| compound | symmetry | system | theory | remark | result |
|---|---|---|---|---|---|
| Pd3Te | I-4 | (110) surface | RPBE | - | RPBE adsorption energy of O 2.12 eV; RPBE-calculated adsorption energy E_ads for OOH 4.30 eV; difference in adsorption energy (O minus OOH) calculated with the RPBE functional -2.17 eV |
| Al2S4Sn | I422, tetragonal | - | DFT (r2SCAN) | - | mass density 3.15 g/cm³; formation energy with respect to competing phases 58 meV/atom; cohesive energy 4.17 eV atom⁻¹ |
| Fe2O7Zn4 | P21/m, monoclinic | - | r2SCAN+U | - | mean atomic volume 20.2 Å³/atom |
| Nb5NiGe3 | P63/mcm | (0001) surface | DFT (r2SCAN) | - | specific surface energy 2.01 J m⁻² |
| CuScHf2N4 | P63/mmc | - | DFT (r2SCAN) | - | G 67 GPa; elastic modulus (E) 181 GPa |
| Li2Pb2TeSe2 | R-3m | - | r2SCAN+rVV10 | - | mass density 6.52 g/cm³; formation energy with respect to competing phases 35 meV/atom; cohesive energy 3.38 eV atom⁻¹ |
| Ir3Sc4Sn(112) slab | P4/mmm, tetragonal | - | RPBE | on (112), next to Ir and Sc | DFT-RPBE N2 dissociation barrier starting from the gas-phase molecule 0.70 eV; dissociation barrier of adsorbed N2 (RPBE) 0.96 eV; transition-state energy E_TS for dissociative adsorption of N2 with the RPBE functional 0.70 eV; RPBE energy of N2 fragments coadsorbed on neighboring sites -0.95 eV |
| K7Tl3Hg9MoS20 | C2 | - | r2SCAN+rVV10 | - | bulk modulus K 24 GPa |
| BaCaYRu4Si4 | Cmmm | (100) surface | DFT (r2SCAN) | - | specific surface energy 0.22 J m⁻² |
| Nb4S8Zn(0001) slab | P63/mmc, hexagonal | - | the study of adsorption in HSE06 (starting from r2SCAN's structures) | - | adsorption energy E_ads of H at the HSE06 level -0.42 eV |
| C14 Laves phase Cu3Mg2Si | - | - | DFT (r2SCAN) | - | bulk modulus K 110 GPa |
| C6MgTa3Zr2 | C2/m, monoclinic | - | DFT (r2SCAN) | - | mean atomic volume 11.8 Å³/atom |
| S9Se4Ta7 | R3, rhombohedral | - | r2SCAN+rVV10 | - | magnetic moment 0.00 μ_B/atom |
| Li3NbSe4 | Pna21, orthorhombic | - | HSEsol | - | ΔH_f -1.10 eV atom⁻¹ |
| AsCs7Te2(001) slab | P21/m, monoclinic | - | HSE06, as a correction to r2SCAN+rVV10 | - | HSE06 ionization potential of the most stable surface 1.49 eV; electron affinity χ calculated with HSE06 0.48 eV |
| Ba5Sb3 | P63/mcm, hexagonal | - | r2SCAN+rVV10 | - | elongation of the equilibrium morphology 1; Wulff shape flatness 1.2; average surface energy of the equilibrium crystal shape 0.61 J m⁻²; formation energy at a particle size of 5 nm -1.062 eV atom⁻¹; sphericity (Wulff construction) 0.96; proportion of the equilibrium crystal habit covered by {0001} faces 13 % |